First-principles data

La4Sn2Si [C2/m]; DFT-r2SCAN; DOS(E$_{F}$): 0.48 per eV per atom
C$_{13}$H$_{12}$Cl$_{2}$FeN$_{3}$O$_{3}$ [P$\bar{1}$]; r2SCAN+rVV10; net magnetic moment μ: 0.00 μB/atom
SnAg$_{3}$ [Pmm2]; DFT-r2SCAN; ΔH$_{f}$: 0.07 eV per atom [measured: SnAg3 (ε, Pmmn): formation enthalpy = -16.7 kJ/mol (298 K, nominal composition Ag0.744Sn0.256, tin solution calorimetry)]
U$_{2}$CrBa$_{3}$O$_{9}$ [Cm]; r2SCAN+U; V/N: 15.5 A^3/atom